Computed values

Task: estimate the r²SCAN+rVV10 result for monolayer MoTe$_2$ stacked on monolayer Mo$_{0.5}$W$_{0.5}$Se$_2$.
Answer: binding energy 17.2 meV/Å², spacing 3.73 Å and interface dipole -0.0364 eV

Q: What does r²SCAN+rVV10 give for monolayer In2Se3-tet stacked on monolayer Bi$_2$Te$_3$?
A: The binding energy is 12.6 meV/Å², the spacing is 3.60 Å and the interface dipole is 0.000606 eV.

Task: estimate the r²SCAN+rVV10 result for CdBr2 on SnSe2.
Answer: binding energy 10.4 meV/Å², spacing 3.58 Å and interface dipole -0.0468 eV

Task: estimate the r²SCAN+rVV10 result for monolayer MoTe$_2$ stacked on monolayer HfSeS.
Answer: binding energy 15.4 meV/Å², spacing 3.59 Å and interface dipole -0.114 eV

Task: estimate the r²SCAN+rVV10 result for monolayer MoSTe stacked on monolayer WSSe.
Answer: binding energy 18.0 meV/Å², spacing 3.80 Å and interface dipole -0.0472 eV

Q: What does r²SCAN+rVV10 give for monolayer InOCl stacked on monolayer MoO$_3$?
A: The binding energy is 6.69 meV/Å², the spacing is 2.96 Å and the interface dipole is -0.0112 eV.

Q: What does r²SCAN+rVV10 give for monolayer WSi$_2$N$_4$ stacked on monolayer GaSe?
A: The binding energy is 16.1 meV/Å², the spacing is 3.43 Å and the interface dipole is -0.109 eV.

Task: estimate the r²SCAN+rVV10 result for monolayer WSe$_2$ stacked on monolayer SnS$_2$.
Answer: binding energy 14.9 meV/Å², spacing 3.47 Å and interface dipole -0.0532 eV

Q: What does r²SCAN+rVV10 give for monolayer InOBr stacked on monolayer In2Se3-tet?
A: The binding energy is 9.98 meV/Å², the spacing is 3.48 Å and the interface dipole is -0.00167 eV.

Task: estimate the r²SCAN+rVV10 result for YOI on MoSi2N4.
Answer: binding energy 14.8 meV/Å², spacing 3.56 Å and interface dipole 0.0206 eV

Task: estimate the r²SCAN+rVV10 result for monolayer CaFI stacked on monolayer BiTeI.
Answer: binding energy 9.54 meV/Å², spacing 3.81 Å and interface dipole -0.0377 eV

Task: estimate the r²SCAN+rVV10 result for monolayer InOBr stacked on monolayer InSe.
Answer: binding energy 10.1 meV/Å², spacing 3.45 Å and interface dipole -0.00949 eV

Q: What does r²SCAN+rVV10 give for monolayer HfSSe stacked on monolayer MoSeS?
A: The binding energy is 15.6 meV/Å², the spacing is 3.42 Å and the interface dipole is -0.00905 eV.

Task: estimate the r²SCAN+rVV10 result for monolayer PtSeTe stacked on monolayer Mo$_{0.5}$W$_{0.5}$S$_2$.
Answer: binding energy 16.0 meV/Å², spacing 3.62 Å and interface dipole -0.105 eV

Q: What does r²SCAN+rVV10 give for monolayer InOCl stacked on monolayer GeSe?
A: The binding energy is 11.6 meV/Å², the spacing is 3.35 Å and the interface dipole is -0.0427 eV.

Task: estimate the r²SCAN+rVV10 result for monolayer HgI$_2$ stacked on monolayer ZrSe$_3$.
Answer: binding energy 10.9 meV/Å², spacing 3.62 Å and interface dipole -0.0121 eV